DFT results

crystal & case & functional & remark & 2D density of Sc(film)···Rh(electrode) close contacts [per nm²] & min. contact length (film Sc to electrode Rh) [Å] & avg. contact length, film Sc to electrode Rh [Å] \\
\hline
short-circuited RhAl(001)/wz-Ga₀.₆₇Sc₀.₃₃N(0001)/RhAl(001) heterostructure with each electrode terminated by its Rh plane & 8 cation planes thick, ordered alloy with zigzag chains of the rarer cation, CsCl-type RhAl strained to fit the film, abrupt single-domain model, at the interface that the polarization points away from & r2SCAN+rVV10 & not checked against measurements & 10.6 & 2.76 & 3.15 \\